DFT results

Sr6Rh2Ag [P-31m], Pd substituting for Rh, 25% Pd
functional: SCAN
average DOS within approximately ±0.4 eV of the Fermi level: 0.544 states/eV per atom

Y5Sc4Rh4 [I4/m, tetragonal], (110) face, film 8.3 angstroms in thickness
functional: r2SCAN+rVV10+SOC
WF: 2.96 eV

InGa2As2Sb [I-4m2, tetragonal], (100) face, film 4.2 angstroms in thickness
functional: DFT-HSE06
calculated minimum vertical band gap: 1.455 eV

AgPtAu2Al4 [P21, monoclinic]
functional: MS1
remark: doubtful: it includes the strain energy of another functional's geometry
formation enthalpy: -0.59 eV per atom

Lu2S2Te [Immm, orthorhombic], (010) face, film 5.2 angstroms in thickness
functional: DFT-r2SCAN
E_vac − E_VBM: 5.93 eV

SrRh2B2 [Fddd, orthorhombic], (010) face, film 4.7 angstroms in thickness
functional: DFT-HSE06
remark: doubtful
average DOS within approximately ±0.2 eV of the Fermi level: 0.425 states/eV per atom

Sn2Pt2SSe7 [Cm, monoclinic]
functional: HSE03
remark: doubtful
me*: 0.48 m₀

Ca6NiRhCu2 [Pm]
functional: DFT-r2SCAN
ρ_calc: 3.512 g/cm³
average nearest-neighbor distance: 2.841 Å
unit-cell parameter a: 7.806 Å
lattice constant b: 4.213 Å
lattice parameter c: 8.208 Å
β (conventional cell): 112.1 degrees

ScCo4Au [F-43m], neutral Au-on-Co antisite, 24-atom cell, from the pure elements
functional: PET-OMat-S (machine-learned potential)
ΔEf: 0.21 eV

LaZnRhGe2 [I-4m2, tetragonal], (100) face, film 8.3 angstroms in thickness
functional: optB88-vdW
average DOS within approximately ±0.2 eV of the Fermi level: 0.613 states/eV per atom

BaO3 [Aea2, orthorhombic], P incorporated on the O sublattice (PO) (5-fold site), P doping level: 16.7%
functional: DFT-HSE06
calculated widest gap in the density of states around EF: 1.153 eV
calculated HOMO-LUMO gap: 1.153 eV
net magnetic moment of the simulation cell (spin only): 1 Bohr magnetons
highest spin moment of any atom: 0.118 Bohr magnetons

BaZn3Ga [I4mm], neutral Ba vacancy, 25-atom cell, from the pure elements
functional: r2SCAN+SOC
remark: doubtful: it includes the strain energy of another functional's geometry
ΔEf: 3.08 eV

monazite-type CaSO4 [P21/c, monoclinic], Te incorporated on the S sublattice (TeS), 1 out of 4
functional: DFT-HSE06
calculated widest gap in the density of states around EF: 5.050 eV
calculated HOMO-LUMO gap: 5.050 eV

Sc2LiGa2 [P4/mbm, tetragonal]
functional: WC
calculated E_gap: 0.00 eV

GaAlN2 [Pna21, orthorhombic], (010) face, film 12.6 angstroms in thickness
functional: DFT-HSE06
E_vac − E_CBM: 2.77 eV

Sn2Ge5Si [P3m1, trigonal], Sb incorporated on the Sn sublattice (SbSn) (next to 4 Ge), Sb doping level: 25%
functional: DFT-r2SCAN
unit-cell parameter a: 4.172 Å
lattice parameter c: 13.64 Å
average bond length at the dopant site (4 nearest neighbors): 2.661 Å
relative change in volume per atom: 1.127 %

Nb3Co [Pm-3n]
functional: DFT (LDA)
average DOS within approximately ±0.4 eV of the Fermi level: 1.038 states/eV per atom

Lu5Ge3C [P63/mcm, hexagonal]
functional: BEEF-vdW
average DOS within approximately ±0.4 eV of the Fermi level: 0.505 states/eV per atom

PbSn2SSe2 [I4/mmm, tetragonal], neutral vacant Se site (VSe), 30-atom supercell, referenced to the pure elements
functional: DFT-PBEsol
ΔEf: 2.05 eV

SrPd4Ag [F-43m, cubic], neutral vacant Sr site (VSr), 24-atom supercell, referenced to the pure elements
functional: DFT-HSE06
remark: doubtful: it includes the strain energy of another functional's geometry
ΔEf: 4.14 eV

1T-VSe2 [P-3m1], Cd substituting for V, 1 in 9
functional: rVV10
average DOS within approximately ±0.4 eV of the Fermi level: 0.729 states/eV per atom

Ag5Sn2 [P-1, triclinic], Au incorporated on the Ag sublattice (AuAg) (next to 8 Ag and 4 Sn), 1 out of 20
functional: WC
average DOS within approximately ±0.4 eV of the Fermi level: 0.310 states/eV per atom

MnFe4CoNi2 [P2/m, monoclinic], neutral Mn antisite on the Ni site (MnNi), 32-atom supercell, referenced to the pure elements
functional: DFT-r2SCAN
remark: doubtful: it includes the strain energy of another functional's geometry
ΔEf: 0.96 eV

monoclinic wolframite-type CuWO4, Zn incorporated on the W sublattice (ZnW), 1 out of 4
functional: DFT-r2SCAN
remark: not the ground state; doubtful: two programs disagree under PBEsol
substitutional energy: 8.55 eV

In2Al2N3As [Pm, monoclinic]
functional: DFT-r2SCAN
average DOS within approximately ±0.4 eV of the Fermi level: 0.094 states/eV per atom

RuAgCu2 [P3m1, trigonal]
functional: DFT-HSE06
average DOS within approximately ±0.2 eV of the Fermi level: 0.424 states/eV per atom
spin polarization near the Fermi level: -34.49 %
highest spin moment of any atom: 1.370 Bohr magnetons

BaFeO6I [P312], (11-20) surface, 7.9 Å film
functional: DFT-PBEsol
remark: not the ground state; doubtful: the cells may be in different spin or electronic states, so their differences needn't come from the stated change
net magnetic moment μ: 0.33 Bohr magnetons per atom

Fe3Pd4Co [I4/mmm, tetragonal]
functional: DFT-r2SCAN
net magnetic moment μ: 1.58 Bohr magnetons per atom

Co2Ge [Pnma, orthorhombic], (100) face, film 7.4 angstroms in thickness
functional: DFT-PBEsol
WF: 4.66 eV

HfSn3O8 [Cm, monoclinic], neutral vacant O site (VO) (site 6 of 8), 36 atoms/cell
functional: OFR2
calculated widest gap in the density of states around EF: 1.622 eV
calculated HOMO-LUMO gap: 1.622 eV

CrPd3Au [C2/c, monoclinic], (110) face, film 8.6 angstroms in thickness
functional: DFT-PBEsol
remark: not the ground state
E_surf: 1.74 J m-2

Mo2ReSSe5 [Cm, monoclinic], free-standing 2D crystal, 2-layer slab
functional: HISS
average DOS within approximately ±0.2 eV of the Fermi level: 0.426 states/eV per atom